Simulation summary

formula, symmetry, system, theory, remark, solution enthalpy at the solid solubility limit [eV], relaxation volume ΔV_rel [Å³ per solute atom]
monoclinic Nb6C5, C2/m, dilute Ga solute, r²SCAN, it replaces C, 2.79, 10.6
C54 TiSi2, Fddd, Au at infinite dilution, r²SCAN, it replaces Ti, 1.53, 3.5